Q: What does DFT-HSE06 give for neutral Al on the P site (AlP) (site 2 of 6) in Al2GaP3 (P3m1, trigonal) (48-atom supercell)?
A: The calculated gap between filled and empty levels is 0.000 eV.

Task: estimate the DFT-HSE06 result for Pd3YSe4 (Pm-3n, cubic).
Answer: calculated gap between filled and empty levels 0.000 eV